[DD-PBE0] interstitial H in amorphous InGaZnO4 (cooled at 3 K/ps), 168-atom sample no. 2 (remark: a learned potential made the glass; the activation energy is too high, to judge by measurements): percolation threshold energy for long-range hopping above the most stable site, charge state +1 = 1.46 eV
[PBE0-D3(BJ)//ωB97X-D3(BJ)] gas-phase ion-pair dissociation e⁻ + HCOOH → HOCO⁺ + H⁻ + e⁻, parent molecule: formic acid (remark: not checked against measurements): thermochemical threshold Eth(0 K) = 11.61 eV